DFT results

Crystal & Symmetry & Method & Reflectance at 450 nm [%] & Reflectance at 550 nm [%] & Reflectance at 633 nm [%] & Reflectance at 650 nm [%] \\
\hline
Ni$_3$InAs (nickel indium arsenide) & Pbcm & DFT (r2SCAN) & 43 & 48 & 54 & 55 \\
ordered Ta$_{0.25}$Nb$_{0.75}$Zn$_2$ & P3m1 & DFT (r2SCAN) & 48 & 52 & 58 & 60 \\